## Cu₅InZn₄ (P4/mmm)
HSE06 results
average volume per atom: 14 Å³ per atom